DFT results

Laves phase KBi2 / DFT-PBEsol / ρ_ph(300 K) along the highest-conductivity axis, with SOC 42.17 μΩ cm / electrical resistivity anisotropy ratio (max/min) including spin-orbit coupling 1.00 / phonon-limited resistivity at 77 K from the Ziman formula, including spin-orbit coupling 9.96 μΩ cm / temperature coefficient of the phonon-limited resistivity at 300 K with spin-orbit coupling 0.337 % per K / electron transport lifetime τ_tr at 300 K (Drude model, SOC included) 5.4 fs / plasma frequency (PBEsol+SOC) 4.64 eV
breithauptite (NiSb) (space group P63/mmc) / r²SCAN, with a core hole / site-averaged nickel 2p3/2 XPS binding energy calculated with a core hole 852.67 eV / largest Ni 2p3/2 core-level shift between any two sites 0.00 eV
trigonal MgZn2Sb2 (space group P-3m1, No. 164) / optB86b-vdW / E_f -0.12 eV atom⁻¹
YRh2Si2 (space group I4/mmm) / DFT (r2SCAN) / electrical resistivity of a square nanowire 8 nm wide at 300 K (r2SCAN, with any SOC correction) 22.8 μΩ cm / Drude relaxation time at 300 K (r2SCAN, with any spin-orbit correction) 14.0 fs / phonon contribution to the resistivity at 77 K from Ziman's formula with the r2SCAN functional and any spin-orbit coupling (SOC) correction 2.19 μΩ cm / unscreened plasma frequency (r2SCAN, spin-orbit corrected where applicable) 4.31 eV / temperature coefficient of the phonon-limited resistivity at 300 K (r2SCAN, with any spin-orbit correction) 0.395 % per K / resistivity along the most resistive direction divided by that along the least resistive (r²SCAN, any spin-orbit correction included) 2.16
orthorhombic Zn2BeO3(310) (space group Cmc21, No. 36) / r²SCAN+rVV10 / surface energy per unit area 1.43 J m-2
HfMo2 (space group Fd-3m) / r²SCAN+rVV10 / bulk modulus B 209 GPa
monoclinic Zr6C5 (space group C2/m, No. 12) / DFT (r2SCAN) / width of the photon-energy range with indefinite permittivity 0.00 eV / chroma C* 1 / CIE L* 72 / a* -1 / CIELAB b* 1 / plasma energy (minimum over polarisation directions) 3.20 eV
tetragonal Hf2Hg(001) (space group I4/mmm, No. 139) / r²SCAN+rVV10 / surface energy per unit area 1.77 J m-2